First-principles data

With PET-OMAD-S (machine-learned potential), we obtain for Cu4Ag [#129] an average volume per atom of 12.4 Å3/atom.
Calculations on Ag3Au7 [#12] with GGA-PBEsol yield a bulk modulus B0 of 158 GPa.